With r2SCAN meta-GGA, we obtain for Si incorporated on the Al sublattice (SiAl) (next to 9 Al and 3 Cr) in Al₈Cr₅ [#160] (1 out of 16) (remark: doubtful) a mean distance between the dopant and its 12 nearest neighbours of 2.619 Å. Calculations on a substitutional Ag impurity (AgFe) in hcp Fe [#194] (1 out of 36) with r2SCAN meta-GGA (remark: doubtful: the cells may be in different spin or electronic states, so their differences needn't come from the stated change) yield a mean distance between the dopant and its 12 nearest neighbours of 2.653 Å. With GGA-PBEsol, we obtain for Ta substituting for La in rhombohedral LaAlO3 [R-3c] (1 in 8) (remark: doubtful: the result may have an error that comes from the set-up or the analysis) a mean distance between the dopant and its 12 nearest neighbours of 2.602 Å. With r2SCAN meta-GGA, we obtain for Ni incorporated on the Mg sublattice (NiMg) in Y₂MgN [#194] (1 out of 8) (remark: doubtful: the result may have an error that comes from the set-up or the analysis) a mean distance between the dopant and its 12 nearest neighbours of 3.428 Å. Calculations on Pd substituting for Fe in L12 Fe3Al [Pm-3m] (16.7% Pd) with r2SCAN meta-GGA yield a mean distance between the dopant and its 12 nearest neighbours of 2.619 Å and a relative variation of the volume per atom of 4.848 %. Calculations on Ta substituting for Y in ThSi2-type YSi2 [I41/amd] (25% Ta) with r2SCAN meta-GGA yield a mean distance between the dopant and its 12 nearest neighbours of 3.008 Å and a relative variation of the volume per atom of -1.489 %. With GGA-PBEsol, we obtain for Sc incorporated on the Ba sublattice (ScBa) (site 1 of 2) in hexagonal TiBaO₃ (1 out of 6) (remark: doubtful: the result may have an error that comes from the set-up or the analysis) a mean distance between the dopant and its 12 nearest neighbours of 2.733 Å. Calculations on Cd incorporated on the Au sublattice (CdAu) in AgAu [#187] (x_Cd = 8.33%) with r2SCAN meta-GGA yield a mean distance between the dopant and its 12 nearest neighbours of 2.924 Å. Calculations on Ba incorporated on the Cs sublattice (BaCs) in HgPdCs₂Cl₆ [#139] (1 out of 6) with r2SCAN meta-GGA (remark: doubtful: the result may have an error that comes from the set-up or the analysis) yield a mean distance between the dopant and its 12 nearest neighbours of 3.601 Å. Calculations on Sn substituting for Fe in Fe3Ge [Pm-3m] (8.33% Sn) with GGA-PBEsol yield a mean distance between the dopant and its 12 nearest neighbours of 2.657 Å and a relative variation of the volume per atom of 3.042 %. With r2SCAN meta-GGA, we obtain for Ni incorporated on the Al sublattice (NiAl) in D0c AlPt₃ (x_Ni = 12.5%) (remark: doubtful: the cells may be in different spin or electronic states, so their differences needn't come from the stated change) a mean distance between the dopant and its 12 nearest neighbours of 2.744 Å and a relative variation of the volume per atom of -0.661 %. With r2SCAN meta-GGA, we obtain for Br incorporated on the Si sublattice (BrSi) in Ca₃SiO [#74] (1 out of 6) (remark: doubtful: the result may have an error that comes from the set-up or the analysis) a mean distance between the dopant and its 12 nearest neighbours of 3.436 Å. Calculations on Ni incorporated on the Au sublattice (NiAu) in L12-ordered CuAu₃ (1 out of 24) with r2SCAN meta-GGA yield a mean distance between the dopant and its 12 nearest neighbours of 2.758 Å and a relative variation of the volume per atom of -1.506 %. Calculations on Al incorporated on the Tl sublattice (AlTl) in Tl₂PdCl₆ [#225] (1 out of 8) with GGA-PBEsol (remark: doubtful: the result may have an error that comes from the set-up or the analysis) yield a mean distance between the dopant and its 12 nearest neighbours of 3.454 Å. With r2SCAN meta-GGA, we obtain for Ca substituting for Ba in cubic BaZrO3 [Pm-3m] (1 in 7) (remark: doubtful: the result may have an error that comes from the set-up or the analysis) a mean distance between the dopant and its 12 nearest neighbours of 2.944 Å. Calculations on Ga incorporated on the Zn sublattice (GaZn) (site 2 of 2) in Zn₃Pt₄Ta [#123] (x_Ga = 8.33%) with r2SCAN meta-GGA yield a mean distance between the dopant and its 12 nearest neighbours of 2.737 Å and a relative variation of the volume per atom of 0.319 %.